First-principles data

| Compound | Space group | Functional | Remark | Formation energy [eV/atom] |
|---|---|---|---|---|
| Rh2GaAs | Pmc21, No. 26 | TM | doubtful: it includes the strain energy of another functional's geometry | -0.56 |